formula  symmetry  theory  result
Ba₂AgAuBi₂  P6̄m2, No. 187  r²SCAN+rVV10  interband imaginary permittivity ε″ at 0.5 eV 6.6; interband imaginary permittivity ε″ at 0.75 eV 10; interband imaginary permittivity ε″ at 1 eV 9.4; interband imaginary permittivity ε″ at 1.25 eV 7.8; interband imaginary permittivity ε″ at 1.5 eV 8.5; interband imaginary permittivity ε″ at 2 eV 26
YAg2Sn2  P4/nmm  r2SCAN meta-GGA  interband imaginary permittivity ε″ at 3 eV 13; interband imaginary permittivity ε″ at 5 eV 5.9
La₈GeAs₃Se₄  R3̄m, No. 166  r²SCAN+rVV10  interband imaginary permittivity ε″ at 0.5 eV 1.4; interband imaginary permittivity ε″ at 0.75 eV 0.60; interband imaginary permittivity ε″ at 1 eV 0.42; interband imaginary permittivity ε″ at 1.25 eV 1.4; interband imaginary permittivity ε″ at 1.5 eV 3.9; interband imaginary permittivity ε″ at 2 eV 3.6
CaRhCu4  F-43m  r2SCAN meta-GGA  interband imaginary permittivity ε″ at 0.5 eV 52; interband imaginary permittivity ε″ at 0.75 eV 49; interband imaginary permittivity ε″ at 1 eV 50; interband imaginary permittivity ε″ at 1.25 eV 52; interband imaginary permittivity ε″ at 1.5 eV 36; interband imaginary permittivity ε″ at 2 eV 19
MoNiPt2  Pmmn  r2SCAN meta-GGA  interband imaginary permittivity ε″ at 0.5 eV 55; interband imaginary permittivity ε″ at 0.75 eV 51; interband imaginary permittivity ε″ at 1 eV 51; interband imaginary permittivity ε″ at 1.25 eV 47; interband imaginary permittivity ε″ at 1.5 eV 45; interband imaginary permittivity ε″ at 2 eV 48
SrRu₂AsP  I4mm, No. 107  r2SCAN meta-GGA  interband imaginary permittivity ε″ at 0.5 eV 13; interband imaginary permittivity ε″ at 0.75 eV 11; interband imaginary permittivity ε″ at 1 eV 12; interband imaginary permittivity ε″ at 1.25 eV 11; interband imaginary permittivity ε″ at 1.5 eV 19; interband imaginary permittivity ε″ at 2 eV 13
SrRuGa₃  C2/m, No. 12  r2SCAN meta-GGA  interband imaginary permittivity ε″ at 3 eV 17; interband imaginary permittivity ε″ at 5 eV 8.6
Cu2Au3Zn2  C2/m  r2SCAN meta-GGA  interband imaginary permittivity ε″ at 0.5 eV 63; interband imaginary permittivity ε″ at 0.75 eV 44; interband imaginary permittivity ε″ at 1 eV 31; interband imaginary permittivity ε″ at 1.25 eV 20; interband imaginary permittivity ε″ at 1.5 eV 15; interband imaginary permittivity ε″ at 2 eV 8.4
La2Co3Si  R-3m  r2SCAN meta-GGA  interband imaginary permittivity ε″ at 3 eV 17; interband imaginary permittivity ε″ at 5 eV 9.9
Rh2Ir  Immm  r2SCAN meta-GGA  interband imaginary permittivity ε″ at 0.5 eV 234; interband imaginary permittivity ε″ at 0.75 eV 89; interband imaginary permittivity ε″ at 1 eV 61; interband imaginary permittivity ε″ at 1.25 eV 53; interband imaginary permittivity ε″ at 1.5 eV 49; interband imaginary permittivity ε″ at 2 eV 36
Zr₂Ru₅AlSi₂  P4/mbm, No. 127  r2SCAN meta-GGA  interband imaginary permittivity ε″ at 3 eV 21; interband imaginary permittivity ε″ at 5 eV 11
Sc₂Pd₇Au₃  Fmmm, No. 69  r2SCAN meta-GGA  interband imaginary permittivity ε″ at 0.5 eV 66; interband imaginary permittivity ε″ at 0.75 eV 34; interband imaginary permittivity ε″ at 1 eV 34; interband imaginary permittivity ε″ at 1.25 eV 26; interband imaginary permittivity ε″ at 1.5 eV 25; interband imaginary permittivity ε″ at 2 eV 22
La₄Mg₃Al  R3̄m, No. 166  r2SCAN meta-GGA  interband imaginary permittivity ε″ at 0.5 eV 35; interband imaginary permittivity ε″ at 0.75 eV 24; interband imaginary permittivity ε″ at 1 eV 35; interband imaginary permittivity ε″ at 1.25 eV 35; interband imaginary permittivity ε″ at 1.5 eV 29; interband imaginary permittivity ε″ at 2 eV 21
TiTaNb₁₄  Cmmm, No. 65  r2SCAN meta-GGA  interband imaginary permittivity ε″ at 3 eV 18; interband imaginary permittivity ε″ at 5 eV 20
Ca₅LaIn₆  Cmmm, No. 65  r2SCAN meta-GGA  interband imaginary permittivity ε″ at 0.5 eV 55; interband imaginary permittivity ε″ at 0.75 eV 30; interband imaginary permittivity ε″ at 1 eV 22; interband imaginary permittivity ε″ at 1.25 eV 20; interband imaginary permittivity ε″ at 1.5 eV 22; interband imaginary permittivity ε″ at 2 eV 15
ScHfNiPt  F-43m  r2SCAN meta-GGA  interband imaginary permittivity ε″ at 0.5 eV 80; interband imaginary permittivity ε″ at 0.75 eV 23; interband imaginary permittivity ε″ at 1 eV 14; interband imaginary permittivity ε″ at 1.25 eV 8.6; interband imaginary permittivity ε″ at 1.5 eV 7.9; interband imaginary permittivity ε″ at 2 eV 8.8
Hf₂Ni₆Ga  P3̄m1, No. 164  r2SCAN meta-GGA  interband imaginary permittivity ε″ at 3 eV 13; interband imaginary permittivity ε″ at 5 eV 7.8
Sc₅Ga₂Ge₂  Cmce, No. 64  r2SCAN meta-GGA  interband imaginary permittivity ε″ at 0.5 eV 50; interband imaginary permittivity ε″ at 0.75 eV 51; interband imaginary permittivity ε″ at 1 eV 40; interband imaginary permittivity ε″ at 1.25 eV 28; interband imaginary permittivity ε″ at 1.5 eV 20; interband imaginary permittivity ε″ at 2 eV 14
LiMg₃Zn  Cmcm, No. 63  r2SCAN meta-GGA  interband imaginary permittivity ε″ at 3 eV 6.8; interband imaginary permittivity ε″ at 5 eV 1.1
Sr₂PdAuGa₄  Amm2, No. 38  r2SCAN meta-GGA  interband imaginary permittivity ε″ at 0.5 eV 61; interband imaginary permittivity ε″ at 0.75 eV 42; interband imaginary permittivity ε″ at 1 eV 31; interband imaginary permittivity ε″ at 1.25 eV 26; interband imaginary permittivity ε″ at 1.5 eV 20; interband imaginary permittivity ε″ at 2 eV 10
ScPdIn2  Cmcm  r2SCAN meta-GGA  interband imaginary permittivity ε″ at 0.5 eV 45; interband imaginary permittivity ε″ at 0.75 eV 34; interband imaginary permittivity ε″ at 1 eV 33; interband imaginary permittivity ε″ at 1.25 eV 30; interband imaginary permittivity ε″ at 1.5 eV 26; interband imaginary permittivity ε″ at 2 eV 16
YFe6Si6  P6/mmm  r2SCAN meta-GGA  interband imaginary permittivity ε″ at 3 eV 13; interband imaginary permittivity ε″ at 5 eV 15
TmMgSn  I4/mmm, No. 139  r2SCAN meta-GGA  interband imaginary permittivity ε″ at 0.5 eV 29; interband imaginary permittivity ε″ at 0.75 eV 26; interband imaginary permittivity ε″ at 1 eV 24; interband imaginary permittivity ε″ at 1.25 eV 20; interband imaginary permittivity ε″ at 1.5 eV 18; interband imaginary permittivity ε″ at 2 eV 16
Ga4Al3  C2/m  r2SCAN meta-GGA  interband imaginary permittivity ε″ at 0.5 eV 204; interband imaginary permittivity ε″ at 0.75 eV 165; interband imaginary permittivity ε″ at 1 eV 111; interband imaginary permittivity ε″ at 1.25 eV 70; interband imaginary permittivity ε″ at 1.5 eV 47; interband imaginary permittivity ε″ at 2 eV 23